Calculated properties

When Be on Ga's site next to a vacancy of As in zinc-blende GaAs (space group F-43m) (charge +1, spin 1/2, about Cs symmetry, nucleus: Ga with 4 As at 2.45 to 2.47 Å, 4.04 Å from the atom with the most spin) is calculated with DFT-HSE06 (remark: this charge is never the stable one), the local spin population from Voronoi analysis is 0.019 electrons, the s-orbital spin population in the atom's PAW sphere is 0.004 electrons, the p-projected spin magnetization within the atom's PAW sphere is 0.010 electrons and the atomic d spin population ρ_d (PAW sphere) is 0.002 electrons.